DFT results

r²SCAN on HSE06 geometries run on c-Si, cobalt interstitial complexed with a substitutional indium impurity, charge 0, spin 1, about C3v symmetry, nucleus: Co with 9 Si at 2.46 to 2.80 Å and 1 In at 2.57 Å, part of the defect and with the most spin (remark: not checked against measurements) finished: ⁵⁹Co nuclear quadrupole coupling constant = 9.48 MHz